At the rev-vdW-DF2 on r2SCAN+rVV10 geometries level, one indium atom on an unsupported, defect-free monolayer of InSe (remark: the same calculation in r2SCAN+rVV10 missed its lab check; may not be converged) shows a binding energy (at its deepest site, against the free atom, positive if bound) of 1.37 eV and an energy relative to the free atom (at the transition state for passing through) of 0.63 eV. According to r²SCAN, the substitutional-interstitial Mo-O pair (Mo on the Al site) in Al in Fm-3m (supercell of 108 sites, pair distance 3.44 Å, 2 shared host neighbours, O with 4 neighbouring Al) (remark: not checked against measurements; may not be converged with the k-mesh) has a binding energy (positive if they attract) of 0.001 eV. According to r2SCAN+rVV10, single Ca atom on unsupported 1H-phase WSe2 monolayer with one W atom removed (remark: this method missed its lab check) has a binding energy (at its deepest site, against the free atom, positive if bound) of 6.26 eV, an energy relative to the free atom (at the transition state for passing through) of -3.77 eV, an energy relative to bulk Ca (at its deepest site) of -4.02 eV, an energy relative to bulk Ca (at the transition state for passing through) of -1.53 eV, an energy relative to an adatom on the pristine sheet (at its deepest site) of -5.29 eV and an energy relative to an adatom on the pristine sheet (at the transition state for passing through) of -2.79 eV. At the HSE06+rVV10 on r2SCAN+rVV10 geometries level, single V atom on freestanding h-BN monolayer with a 21.8° tilt grain boundary of pentagon-heptagon (5-7) pairs containing B-B bonds (remark: the same calculation in r2SCAN+rVV10 missed its lab check) shows a binding energy (at its deepest site, against the free atom, positive if bound) of 1.05 eV, an energy relative to the free atom (at the transition state for passing through) of 1.51 eV, an energy relative to an adatom on the pristine sheet (at its deepest site) of -0.50 eV and an energy relative to an adatom on the pristine sheet (at the transition state for passing through) of 2.06 eV. According to HSE06+rVV10 on r2SCAN+rVV10 geometries, lone potassium adatom on suspended monolayer 1H-MoS2 with one Mo and three of its coordinating S atoms missing, cut from the upper surface (remark: the same calculation in r2SCAN+rVV10 missed its lab check) has a binding energy (at its deepest site, against the free atom, positive if bound) of 3.00 eV, an energy relative to the free atom (at the transition state for passing through) of 0.23 eV, an energy relative to an adatom on the pristine sheet (at its deepest site) of -1.08 eV and an energy relative to an adatom on the pristine sheet (at the transition state for passing through) of 2.15 eV. At the RPBE on rescaled r2SCAN geometries level, the substitutional-interstitial Al-C pair (Al on the Ru site) in Ru in P63/mmc (supercell of 96 sites, pair distance 3.33 Å, 3 shared host neighbours, C with 6 neighbouring Ru) (remark: not checked against measurements; the interaction reaches far, so further shells and periodic images may matter) shows a binding energy (positive if they attract) of 0.156 eV. At the HSE06+rVV10 on r2SCAN+rVV10 geometries level, lone Ag atom on a substrate-free pristine 1T-SnS2 single layer (remark: the same calculation in r2SCAN+rVV10 missed its lab check) shows a binding energy (at its deepest site, against the free atom, positive if bound) of 1.53 eV and an energy relative to the free atom (at the transition state for passing through) of 1.33 eV. According to HSE06+rVV10 on r2SCAN+rVV10 geometries, an isolated Sn atom on free-standing Stone-Wales-defected graphene (remark: the same calculation in r2SCAN+rVV10 missed its lab check) has a binding energy (at its deepest site, against the free atom, positive if bound) of 1.30 eV, an energy relative to the free atom (at the transition state for passing through) of 5.23 eV, an energy relative to an adatom on the pristine sheet (at its deepest site) of -0.84 eV and an energy relative to an adatom on the pristine sheet (at the transition state for passing through) of 5.68 eV. At the rev-vdW-DF2 on r2SCAN+rVV10 geometries level, one Ir atom on free-standing monolayer 1H-MoS2 with one Mo vacancy (remark: the same calculation in r2SCAN+rVV10 missed its lab check) shows a binding energy (at its deepest site, against the free atom, positive if bound) of 10.58 eV and an energy relative to an adatom on the pristine sheet (at its deepest site) of -7.12 eV. At the HSE06+rVV10 on r2SCAN+rVV10 geometries level, one Hf atom on freestanding single-layer h-BN with an isolated B monovacancy (remark: the same calculation in r2SCAN+rVV10 missed its lab check) shows a binding energy (at its deepest site, against the free atom, positive if bound) of 12.93 eV, an energy relative to the free atom (at the transition state for passing through) of -10.67 eV, an energy relative to an adatom on the pristine sheet (at its deepest site) of -12.15 eV and an energy relative to an adatom on the pristine sheet (at the transition state for passing through) of -9.89 eV. At the r²SCAN level, the Cl_Cu–Cl_Cu defect pair in Cu in Fm-3m (supercell with 108 lattice sites) (remark: this method missed its lab check on indium's pairs in Cu and Ag; the two sharing one site, which wasn't tried, may be lower; the interaction reaches far, so further shells and periodic images may matter) shows a binding energy (of the most stable configuration found, positive if they attract) of 0.647 eV. According to HSE06+rVV10 on r2SCAN+rVV10 geometries, lone Ca atom on a substrate-free pristine 1T-SnS2 single layer (remark: the same calculation in r2SCAN+rVV10 missed its lab check) has a binding energy (at its deepest site, against the free atom, positive if bound) of 4.86 eV and an energy relative to the free atom (at the transition state for passing through) of -1.68 eV.